Simulation summary

Crystal, Space group, Case, Functional, Remark, Result
ordered Sr0.5Ca0.5O2, #12, -, DFT (r2SCAN), -, formation energy -2.08 eV per atom
YGaS3, Ama2, -, r2SCAN+rVV10, -, volume 25.3 Å³ per atom
KCu3Sb2, #12, -, DFT (r2SCAN), -, root-mean-square Fermi velocity 5.68 10⁵ m/s; plasma frequency along a 2.98 eV; plasma frequency along b 5.28 eV; plasma frequency along c 2.16 eV
wurtz-stannite Ag2CdSiS4, -, -, HSEsol, -, volume 21.6 Å³ per atom
ThCu4Ag, #216, (111) surface plane, the study of adsorption in HSE06+D4 (starting from r2SCAN's structures), -, adsorption energy of S by HSE06+D4 -2.58 eV
ordered Mg0.75Zn0.25O, #8, interstitial Zn (Zn_i), the study of a defect in DD-RSH-CAM (with r2SCAN's lattice and size correction), -, "defect's donor level by DD-RSH-CAM, below the conduction-band bottom 1.33 eV; defect's deepest level by DD-RSH-CAM, from the nearer band edge 1.33 eV"
LaMg6Ga2, P4/mmm, interstitial O, DFT (r2SCAN), -, binding energy of one added O atom 4.43 eV; volume that one added O atom takes up -3.2 Å³; change of the cell's net moment with one O atom added 0.00 μB
Mo3B2, #127, -, DFT (r2SCAN), -, shear modulus 185 GPa; Young's modulus 465 GPa
YGe2, #65, (010) surface plane, DFT (r2SCAN), "on the first side of (010), next to Ge and Y", barrier to splitting adsorbed N2 in r2SCAN 2.09 eV; barrier to splitting gaseous N2 in r2SCAN 1.87 eV; energy of N2's fragments side by side in r2SCAN 0.24 eV; transition-state energy for splitting N2 in r2SCAN 1.870 eV
TbAl4, #74, (013) surface plane, DFT (r2SCAN), -, work function 4.00 eV
VAgAl, #129, -, DFT (r2SCAN), -, volume 15.1 Å³ per atom
Ba2CuO2Br, R-3m, -, DFT (r2SCAN), -, calculated least direct gap 2.55 eV
Ta5Co, #65, (001) surface plane, DFT (r2SCAN), -, surface energy 2.69 J/m²
ScZr3N4, #221, -, r2SCAN+rVV10, -, volume 11.8 Å³ per atom
CaTe2O5, #14, -, DFT (r2SCAN), -, shear modulus 19 GPa; Young's modulus 47 GPa
WO(SO4)2, P21/c, -, r2SCAN+rVV10, with most of the surface rearranged, mean surface energy of the equilibrium shape 0.42 J/m²; share of the equilibrium shape on its main form of face 28 %; flatness of the equilibrium shape 1.18; elongation of the equilibrium shape 1.42; sphericity of the equilibrium shape 0.87; formation energy of a 5 nm particle -1.523 eV per atom
Mg2Ir3Si, #166, (01-12) surface plane, DFT (r2SCAN), -, work function 4.45 eV
SrCaMgP2, Cmc21, (130) surface, DFT (r2SCAN), -, ionization potential 3.31 eV
NaZr4Te2Se6, #12, -, DFT (r2SCAN), -, net magnetic moment 0.00 μB per atom
BaPd2Ge, #59, (001) surface plane, "RPA, on RPBE's structures", -, adsorption energy of CO in the RPA -0.61 eV
NH4PbCl3, #62, -, hybrid DFT (HSE06), -, calculated band gap 4.02 eV
Mg3Au, #194, -, DFT (r2SCAN), -, shear modulus 33 GPa; Young's modulus 85 GPa
Ti2Co7, #69, -, DFT (r2SCAN), -, largest atomic moment 1.81 μB; magnetisation 1.02 T; size of the spin polarisation at Fermi level 47 %; lead of parallel spins over the best other order 72 meV per magnetic atom
Ni3Zn, #139, neutral Zn monovacancy (V_Zn), DFT (r2SCAN), -, change of the net moment by a vacancy 1.08 μB
Ta4W3, #139, -, DFT (r2SCAN), -, density 17.78 g/cm³; energy above competing phases 20 meV/atom; cohesive energy 8.04 eV/atom; states at Fermi level 0.82 per eV per atom
ordered Mg0.5Zn0.5Se, #122, -, DFT (r2SCAN), -, density 4.20 g/cm³; energy above competing phases 14 meV/atom; cohesive energy 3.21 eV/atom
Er2AsCl2, P-3m1, -, r2SCAN+rVV10, -, exfoliation energy 14.36 meV/Å²
BaSr3Hf4O12, #6, -, hybrid DFT (HSE06), -, volume 13.9 Å³ per atom
NaAcS2, #141, -, DD-r2SCANH with spin-orbit coupling, -, excess of the least direct gap over the band gap by DD-r2SCANH 0.04 eV
TaZn3, #221, -, DFT (r2SCAN), -, shear modulus 83 GPa; Young's modulus 210 GPa
BaGaF5, P212121, (110) surface, DFT (r2SCAN), -, surface energy 0.38 J/m²
Pd15InBi4, #123, (115) surface plane, DFT (r2SCAN), -, work function 4.50 eV